Calculated properties

Task: estimate the HISS result for the NbW2Mo (010) surface [#71] (4.5 Å slab).
Answer: WF 4.57 eV

Task: estimate the r²SCAN+rVV10 result for the ZrTi3N4 (100) surface [#139] (6.5 Å slab).
Answer: WF 2.59 eV

Q: What does HSE06 give for the (010) surface of CoNi2Se4 [C2/m] (7.2 Å film)?
A: The WF is 5.15 eV.

Q: What does PBEsol give for a (010) film of TiRh2 (about 8 Å thick, with cobalt in place of the outermost rhodium)?
A: The WF is 4.14 eV.

Task: estimate the HSEsol result for the V2IrC (11-20) surface [#160] (7.1 Å slab).
Answer: WF 4.19 eV

Task: estimate the PBEsol result for the KSrBi (10-10) surface [#194] (20.4 Å slab).
Answer: WF 3.65 eV

Task: estimate the r2SCAN result for the HfZrSn (100) surface [#129] (8.2 Å slab).
Answer: WF 3.95 eV

Task: estimate the r2SCAN result for the TaRhCoZn (110) surface [#216] (6.4 Å slab) (remark: doubtful).
Answer: WF 4.63 eV

Task: estimate the PBEsol result for the WFePt2 (100) surface [#139] (3.8 Å slab).
Answer: WF 5.16 eV

Q: What does LDA give for a Si dopant on a Ga site (site 1 of 3) in a sheet of InGa3Se4 (x_Si = 8.33%) (remark: doubtful)?
A: The WF is 4.15 eV.

Task: estimate the HSE06 result for the Au5Cu (010) surface [#38] (4.3 Å slab).
Answer: WF 5.04 eV

Task: estimate the HSE06 result for a sheet of Ta3WSe8.
Answer: WF 5.52 eV

Task: estimate the PBEsol result for the (0001) surface of Ni3Fe [P63/mmc] (8.0 Å film).
Answer: WF 5.18 eV

Q: What does HSE06 give for the MgAg3Ga3 (11-20) surface [#166] (8.3 Å slab)?
A: The WF is 4.07 eV.

Q: What does r2SCAN give for the Zr4AuGaN2 (11-20) surface [#187] (6.5 Å slab)?
A: The WF is 3.09 eV.

Q: What does r2SCAN give for the (001) surface of Rh6Zn5B [Immm] (6.1 Å film)?
A: The WF is 4.76 eV.

Task: estimate the mBEEF result for the (110) surface of AgCu2 [I4/mmm] (3.8 Å film).
Answer: WF 4.57 eV

Q: What does mBEEF give for the (010) surface of PtSeTe [C2/m] (4.0 Å film)?
A: The WF is 4.48 eV.

Q: What does r²SCAN+D3(BJ)-ATM give for the (001) surface of LaRhGe2 [Cmcm] (8.7 Å film)?
A: The WF is 3.94 eV.

Q: What does r²SCAN+rVV10 give for a sheet of Mo2Se3Te [#6] (2L) (remark: doubtful)?
A: The WF is 5.40 eV.

Q: What does SG4 give for the Y3PtGa3Sn2 (10-10) surface [#189] (18.8 Å slab)?
A: The WF is 3.19 eV.

Q: What does r²SCAN+rVV10+SOC give for the YCoAl2 (001) surface [#63] (3.5 Å slab)?
A: The WF is 3.67 eV.

Task: estimate the PBEsol result for a (001) film of NiSi (about 8 Å thick, with Pt for the outermost Ni).
Answer: WF 4.76 eV

Task: estimate the HISS result for the La3NiSn (10-10) surface [#194] (19.2 Å slab).
Answer: WF 3.00 eV